Simulation summary

* Ir(EtCp)(COD)/N₂O thermal ALD process for Ir on Ir(111), doses: 10 Pa for 2 s then 100 Pa for 10 s, with 5 s purges, cod: 1,5-cyclooctadiene: a mean-field microkinetic model on rev-vdW-DF2 (worse than guessing on published processes) (remark: this model missed its lab check; the model has no sink for the precursor's carbon, so any that stays limits growth; self-limited growth, with solid C favoured) net Ir atom uptake per ALD cycle at 300 °C 0.25 atoms/nm²